DFT results

crystal & symmetry & theory & result \\
\hline
H2LiNO3S & Pca2_1 & DFT-r2SCAN & average Bader charge of Li 0.91 e; average Bader charge of N -1.40 e; average Bader charge of H 0.47 e; average Bader charge of S 3.93 e; average Bader charge of O -1.46 e \\
Ag2F8P & P-3m1 & DFT-r2SCAN & average Bader charge of Ag 1.10 e; average Bader charge of P 4.00 e; average Bader charge of F -0.78 e \\
AgMg2Pd3 & Cmmm & DFT-r2SCAN & average Bader charge of Mg 1.59 e; average Bader charge of Pd -0.99 e; average Bader charge of Ag -0.21 e \\
AgHf2Nb & P4/mmm & DFT-r2SCAN & average Bader charge of Hf 0.89 e; average Bader charge of Nb -0.60 e; average Bader charge of Ag -1.18 e \\
C9H19Br2N3O5Pt & P-1 & r2SCAN+rVV10 & average Bader charge of N -1.17 e; average Bader charge of H 0.18 e; average Bader charge of Pt 1.24 e; average Bader charge of C 0.61 e; average Bader charge of O -1.20 e; average Bader charge of Br -0.36 e \\
MnPdSb6 & C2/m & r2SCAN+rVV10 & average Bader charge of Mn 0.53 e; average Bader charge of Pd -0.52 e; average Bader charge of Sb 0.00 e \\
CaCuZn2 & R3m & DFT-r2SCAN & average Bader charge of Ca 1.40 e; average Bader charge of Cu -0.65 e; average Bader charge of Zn -0.38 e \\
AgO6PtTe & C2/c & DFT-r2SCAN & average Bader charge of Ag 1.11 e; average Bader charge of Pt 1.69 e; average Bader charge of Te 3.30 e; average Bader charge of O -1.02 e \\
LaScCu2 & R-3m & DFT-r2SCAN & average Bader charge of La 1.27 e; average Bader charge of Sc 1.30 e; average Bader charge of Cu -1.28 e \\
Al3Ir4Mn & Pmmm & DFT-r2SCAN & average Bader charge of Mn 0.96 e; average Bader charge of Ir -1.94 e; average Bader charge of Al 2.27 e \\
Ca3Tl & Fm-3m & DFT-r2SCAN & average Bader charge of Ca 1.05 e; average Bader charge of Tl -3.15 e \\
Ir2Mg3Ti & Fd-3m & DFT-r2SCAN & average Bader charge of Mg 1.50 e; average Bader charge of Ti 1.45 e; average Bader charge of Ir -2.98 e \\
Al11Cu9Ni4 & Cmmm & DFT-r2SCAN & average Bader charge of Ni -2.27 e; average Bader charge of Cu -0.91 e; average Bader charge of Al 1.57 e \\
Ag2AlBaGa & Imm2 & DFT-r2SCAN & average Bader charge of Ba 1.27 e; average Bader charge of Ag -0.59 e; average Bader charge of Ga -0.75 e; average Bader charge of Al 0.66 e \\
SrIrZn2 & Cmcm & DFT-r2SCAN & average Bader charge of Sr 1.36 e; average Bader charge of Ir -1.45 e; average Bader charge of Zn 0.04 e \\
InRh2W & P4/mmm & DFT-r2SCAN & average Bader charge of Rh -0.67 e; average Bader charge of W 0.84 e; average Bader charge of In 0.51 e \\
MgS & P4_2/mnm & DFT-r2SCAN & average Bader charge of Mg 1.68 e; average Bader charge of S -1.68 e \\
Ba2HgS3 & Pnma & r2SCAN+rVV10 & average Bader charge of Ba 1.48 e; average Bader charge of Hg 0.42 e; average Bader charge of S -1.13 e \\
Cu5Rh & C2/m & DFT-r2SCAN & average Bader charge of Rh -0.40 e; average Bader charge of Cu 0.08 e \\
Br4CsKPd & Pmmm & r2SCAN+rVV10 & average Bader charge of Cs 0.84 e; average Bader charge of K 0.85 e; average Bader charge of Pd 0.45 e; average Bader charge of Br -0.54 e \\
RhSc2Zn3 & R-3m & DFT-r2SCAN & average Bader charge of Sc 1.50 e; average Bader charge of Rh -1.51 e; average Bader charge of Zn -0.50 e \\
FeMnSi2Y2 & P-4m2 & DFT-r2SCAN & average Bader charge of Y 1.53 e; average Bader charge of Mn 0.28 e; average Bader charge of Fe -0.10 e; average Bader charge of Si -1.62 e \\
BiPtSr & P-6m2 & r2SCAN+rVV10 & average Bader charge of Sr 1.44 e; average Bader charge of Pt -1.16 e; average Bader charge of Bi -0.28 e \\
At3Br4Cs8 & C2/m & r2SCAN+rVV10 & average Bader charge of Cs 0.78 e; average Bader charge of At -0.80 e; average Bader charge of Br -0.86 e \\
CuSi & Pnma & DFT-r2SCAN & average Bader charge of Cu 0.01 e; average Bader charge of Si -0.01 e \\
MnC4N6 & P42/mnm & DFT-r2SCAN & average Bader charge of Mn 1.60 e; average Bader charge of C 1.78 e; average Bader charge of N -1.46 e \\
Ag2Ba6PdRh & P2_1/c & DFT-r2SCAN & average Bader charge of Ba 1.02 e; average Bader charge of Rh -1.81 e; average Bader charge of Pd -1.57 e; average Bader charge of Ag -1.36 e \\
Mn6Sn6Tb & P6/mmm & DFT-r2SCAN & average Bader charge of Tb 1.44 e; average Bader charge of Mn 0.31 e; average Bader charge of Sn -0.55 e \\
Au3CuSb4Sr2 & P-4m2 & r2SCAN+rVV10 & average Bader charge of Sr 1.47 e; average Bader charge of Cu 0.01 e; average Bader charge of Au -0.84 e; average Bader charge of Sb -0.11 e \\
O12Rh2Y5 & C2/m & DFT-r2SCAN & average Bader charge of Y 2.25 e; average Bader charge of Rh 1.72 e; average Bader charge of O -1.22 e \\
LaRh3 & P6_3/mmc & DFT-r2SCAN & average Bader charge of La 1.47 e; average Bader charge of Rh -0.49 e \\
spinel MnFe2O4 & Fd-3m & r2SCAN+U & average Bader charge of Mn 1.53 e; average Bader charge of Fe 1.89 e; average Bader charge of O -1.33 e \\